| Formula | Space group | Method | Remark | ΔE_mix vs. R-3c LaGaO3 and R-3c LaInO3 [meV atom⁻¹] |
|---|---|---|---|---|
| La2InGaO6 | No. 148 | PBEsol | doubtful: the cell and its end members may not have kept one structure | 9.937 |